First-principles data

Compound, Symmetry, Functional, Result
TiNbS4, C2/m, r2SCAN+rVV10, field gradient Vzz (Ti) -2.99 ×10²¹ V/m²; field gradient's asymmetry (Ti) 0.23; quadrupole coupling size (Ti) 17.9 MHz; highest NQR line (Ti) 3.81 MHz; field gradient Vzz (Nb) -5.91 ×10²¹ V/m²; field gradient's asymmetry (Nb) 0.20
AgFeF5, C2/c, r2SCAN+U, field gradient Vzz (Ag) -12.8 ×10²¹ V/m²; field gradient's asymmetry (Ag) 0.10; field gradient Vzz (Fe) 2.82 ×10²¹ V/m²; field gradient's asymmetry (Fe) 0.46
chalcopyrite AlCuSe2, -, r²SCAN, field gradient Vzz (Cu) 0.76 ×10²¹ V/m²; field gradient's asymmetry (Cu) 0.00; quadrupole coupling size (Cu) 4.05 MHz; highest NQR line (Cu) 2.02 MHz; field gradient Vzz (Al) -0.164 ×10²¹ V/m²; field gradient's asymmetry (Al) 0.00
Bi2CuS4, Pnma, r2SCAN+rVV10, field gradient Vzz (Cu) 6.71 ×10²¹ V/m²; field gradient's asymmetry (Cu) 0.20; quadrupole coupling size (Cu) 35.7 MHz; highest NQR line (Cu) 18.0 MHz
AuCoO4Rb2, Amm2, r2SCAN+U, field gradient Vzz (Co) 13.6 ×10²¹ V/m²; field gradient's asymmetry (Co) 0.11; quadrupole coupling size (Co) 139 MHz; highest NQR line (Co) 29.6 MHz
B6V2Y, P6/mmm, r²SCAN, field gradient Vzz (Y) -0.37 ×10²¹ V/m²; field gradient's asymmetry (Y) 0.00; field gradient Vzz (V) 1.59 ×10²¹ V/m²; field gradient's asymmetry (V) 0.00; quadrupole coupling size (V) 2.00 MHz; highest NQR line (V) 0.428 MHz
Cl12TaTl6, R-3, r2SCAN+rVV10, field gradient Vzz (Tl) 10.2 ×10²¹ V/m²; field gradient's asymmetry (Tl) 0.42; field gradient Vzz (Ta) 1.19 ×10²¹ V/m²; field gradient's asymmetry (Ta) 0.00; quadrupole coupling size (Ta) 91.2 MHz; highest NQR line (Ta) 19.5 MHz
Pt4Y2Zn5, Fmmm, r²SCAN, field gradient Vzz (Y) 15.7 ×10²¹ V/m²; field gradient's asymmetry (Y) 0.25